According to r²SCAN, SnAg2SbSe4 (P2/m) (-1.2% biaxial strain in the (001) plane) has a cell length a of 6.877 Å, a unit cell dimension b of 4.006 Å, a unit-cell parameter c of 7.118 Å, a density ρ of 6.921 g/cm3, a mean distance to the closest neighbouring atom of 2.834 Å and a minimum first-shell coordination distance d_min of Se of 2.819 Å.

According to PBEsol, hexagonal Mn5Ge3 (P63/mcm) (+2.4% biaxial strain in the (0001) plane) has a cell length a of 7.191 Å, a unit-cell parameter c of 4.849 Å, a density ρ of 7.532 g/cm3, a mean distance to the closest neighbouring atom of 2.458 Å, a minimum first-shell coordination distance d_min of Mn of 2.425 Å and a distance from manganese to the furthest atom in its first coordination sphere of 3.067 Å. As measured, unstrained Mn5Ge3 (hexagonal, P63/mcm) has a = 7.184, c = 5.053 Å.

At the r²SCAN level, WNiP (P-62m) (-2.4% uniaxial strain along [0001]) shows a cell length a of 5.839 Å, a unit-cell parameter c of 3.679 Å, a density ρ of 12.54 g/cm3, a mean distance to the closest neighbouring atom of 2.301 Å, a minimum first-shell coordination distance d_min of W of 2.413 Å and a distance from tungsten to the furthest atom in its first coordination sphere of 3.048 Å.

At the HSE06 level, lithium tetraselenophosphate (Li3PSe4) (Pmn2_1) (-0.8% biaxial strain in the (010) plane) shows a cell length a of 8.121 Å, a unit cell dimension b of 6.981 Å, a unit-cell parameter c of 6.492 Å, a density ρ of 3.318 g/cm3, a mean distance to the closest neighbouring atom of 2.318 Å and a minimum first-shell coordination distance d_min of P of 2.203 Å.

At the r²SCAN level, Sc4AsSb2Bi (P2/m) shows a cell length a of 7.123 Å, a unit cell dimension b of 4.104 Å, a unit-cell parameter c of 7.154 Å, a density ρ of 5.950 g/cm3, a mean distance to the closest neighbouring atom of 2.868 Å and an interaxial angle β in the conventional cell of 109.3 degrees.

At the r²SCAN level, Cr7Ge (Pm-3) (-1% biaxial strain in the (111) plane) shows a cell length a of 4.521 Å, a density ρ of 7.848 g/cm3, a distance from chromium to the furthest atom in its first coordination sphere of 2.799 Å and a strain along the (111) plane normal of 1.082 %.

According to r²SCAN, Ni3Ru3Ge2Si2 (Cm) (-1% biaxial strain in the (010) plane) has a cell length a of 12.27 Å, a unit cell dimension b of 3.875 Å, a unit-cell parameter c of 6.853 Å, a density ρ of 8.321 g/cm3, a mean distance to the closest neighbouring atom of 2.354 Å and a minimum first-shell coordination distance d_min of Ru of 2.392 Å.

At the r²SCAN level, GaNiSc (P-62m) shows a cell length a of 6.794 Å, a unit-cell parameter c of 3.472 Å, a density ρ of 6.223 g/cm3, a mean distance to the closest neighbouring atom of 2.561 Å, a minimum first-shell coordination distance d_min of Ga of 2.461 Å and a distance from gallium to the furthest atom in its first coordination sphere of 3.021 Å.

According to r²SCAN, Ag3TeSe4 (Cmmm) has a cell length a of 7.928 Å, a unit cell dimension b of 7.933 Å, a unit-cell parameter c of 5.608 Å, a density ρ of 7.223 g/cm3, a mean distance to the closest neighbouring atom of 2.804 Å and a minimum first-shell coordination distance d_min of Te of 2.804 Å.

At the r²SCAN level, ZrCo2Sb2 (P-3m1) (at 1.5 GPa) shows a cell length a of 4.307 Å, a unit-cell parameter c of 5.604 Å, a density ρ of 8.349 g/cm3, a mean distance to the closest neighbouring atom of 2.579 Å, a minimum first-shell coordination distance d_min of Sb of 2.526 Å and a distance from antimony to the furthest atom in its first coordination sphere of 2.633 Å.

According to r²SCAN, Nb3B2 (P4/mbm) (+1% uniaxial strain along [110]) has a cell length a of 6.229 Å, a unit-cell parameter c of 3.284 Å, a density ρ of 7.829 g/cm3, a mean distance to the closest neighbouring atom of 2.232 Å, a minimum first-shell coordination distance d_min of Nb of 2.451 Å and a distance from niobium to the furthest atom in its first coordination sphere of 2.828 Å. In experiments on unstrained Nb3B2 (P4/mbm), the density is 8 g/cm³ (X-ray). In experiments on unstrained Nb3B2 (tetragonal, P4/mbm), a = 6.185, c = 3.28 Å.

According to HSE06, ordered In0.2Ga0.2Al0.6Sb (R3m) (-3% biaxial strain in the (0001) plane) has a cell length a of 4.282 Å, a unit-cell parameter c of 54.89 Å, a density ρ of 4.997 g/cm3, a mean distance to the closest neighbouring atom of 2.649 Å, a minimum first-shell coordination distance d_min of In of 2.728 Å and a distance from indium to the furthest atom in its first coordination sphere of 2.810 Å.

According to r²SCAN, ordered In0.875Ga0.125P0.25As0.75 (Pmm2) (+1% biaxial strain in the (001) plane) has a cell length a of 4.286 Å, a unit cell dimension b of 8.577 Å, a unit-cell parameter c of 11.88 Å, a density ρ of 5.267 g/cm3, a mean distance to the closest neighbouring atom of 2.566 Å and a minimum first-shell coordination distance d_min of As of 2.486 Å.

At the HSE06 level, ScMgNO (Pbcm) (at 6 GPa) shows a cell length a of 7.251 Å, a unit cell dimension b of 6.021 Å, a unit-cell parameter c of 4.345 Å, a density ρ of 3.476 g/cm3, a mean distance to the closest neighbouring atom of 2.023 Å and a minimum first-shell coordination distance d_min of N of 2.060 Å.

According to HSE06+D3, tungsten disulfide (WS2) (P-6m2) (at 1.5 GPa) has a cell length a of 3.130 Å, a unit-cell parameter c of 6.608 Å, a density ρ of 7.345 g/cm3, a mean distance to the closest neighbouring atom of 2.387 Å, a minimum first-shell coordination distance d_min of W of 2.387 Å and a distance from tungsten to the furthest atom in its first coordination sphere of 2.387 Å. When WS2 (hexagonal, P63/mmc) at ambient pressure is measured, the density is 7.6 g/cm³ (298 K).

At the r²SCAN level, CuV4Te8 (F-43m) shows a cell length a of 10.98 Å, a density ρ of 6.454 g/cm3 and a mean distance to the closest neighbouring atom of 2.622 Å.